Simulation summary

| Formula | System | Theory | Remark | Result |
|---|---|---|---|---|
| amine-functionalized monoclinic HfO2(001) bearing 3.8 bridging NH2 and 3.8 bridging OH groups per square nanometer | reaction Mo(CO)6 → Mo(CO)5* + CO, lateral cell area 1.06 nm², under 10 Pa of gas | transition-state theory on ωB97M-V//r2SCAN+rVV10 | r2SCAN+rVV10 missed its lab check on sticking probabilities; the slab has a lower form | log10 of the site-normalised net rate (s⁻¹) at 150 °C, parallel reactions not considered -8.0; log10 of the site-normalised net rate (s⁻¹) at 250 °C, parallel reactions not considered -6.4; log10 of the site-normalised net rate (s⁻¹) at 350 °C, parallel reactions not considered -5.4; log10 of the site-normalised net rate (s⁻¹) at 450 °C, parallel reactions not considered -4.6 |
| bare TiN(100) | MoCl5 adsorbed on a full inhibitor layer of iodoethane (bound by EtI → C2H5* + I*; 1.7 per nm²), 1.78 nm² cell | transition-state theory on rev-vdW-DF2//r2SCAN+rVV10 | not checked against measurements; its electronic state is in doubt; the inhibitors move aside, over an unknown barrier; with estimated vibrations | Arrhenius E_des for intact molecular desorption at 400 °C 4.69 eV; log10(k_des/s⁻¹) for molecular desorption at 250 °C -25.9; log10(k_des/s⁻¹) for molecular desorption at 400 °C -15.8; log10(k_des/s⁻¹) for molecular desorption at 550 °C -9.4 |
| bare W(110) surface | reaction Hf(MeCp)2Me2 → Hf(MeCp)Me2* + MeCp* (Hf(MeCp)2Me2 = dimethylbis(methylcyclopentadienyl)hafnium) at a full inhibitor layer of butanethiol (bound by BuSH → C4H9S* + ½ H2; 6.1 per nm²), lateral cell area 1.48 nm², under 10 Pa of gas | transition-state theory on r2SCAN+rVV10 | not checked against measurements; a structure isn't fully relaxed; a surface atom is drawn up, over an unknown barrier; from a constrained structure, not a true saddle; its electronic state is in doubt; the final products' energy is unknown; the inhibitors move aside, over an unknown barrier; the top may be a constrained point on the way into the layer; with estimated vibrations | log10 of the site-normalised net rate (s⁻¹) at 150 °C, parallel reactions not considered -114.4; log10 of the site-normalised net rate (s⁻¹) at 250 °C, parallel reactions not considered -93.2; log10 of the site-normalised net rate (s⁻¹) at 350 °C, parallel reactions not considered -78.7 |
| bare Ru(0001) surface | reaction C7H18NSi* + H2 → SiMe3(NEt2) + H* at a full inhibitor layer of (diethylamino)trimethylsilane (bound by SiMe3(NEt2) → SiC7H18N* + ½ H2; 1.9 per nm²), lateral cell area 1.57 nm², under 10 Pa of gas | transition-state theory on rev-vdW-DF2//r2SCAN+rVV10 | r2SCAN+rVV10 missed its lab check on layers' densities and losses; includes a rearrangement of the surface; the adsorbed molecule has a nearly broken bond; the saddle covers only part of the step | activation energy of the reaction from the adsorbed state, from the local Arrhenius slope at 250 °C 0.03 eV; log10 of the rate constant from the adsorbed state in s⁻¹ at 250 °C 12.8 |
| amorphous SiO2 with 4.1×10¹⁴ OH/cm² | bis(cyclopentadienyl)nickel adsorbed on a full inhibitor layer of (dimethylamino)trimethylsilane (bound by SiMe3(NMe2) + H* → SiC3H9* + C2H7N; 2.8 per nm²), lateral cell area 1.45 nm², under 10 Pa of gas | transition-state theory on rev-vdW-DF2//r2SCAN+rVV10 | not checked against measurements; one patch of a glass that a learned potential made; the slab has a lower form; with estimated vibrations | log10 of the equilibrium fractional coverage by the intact molecule at 250 °C, ignoring reactions -8.4 |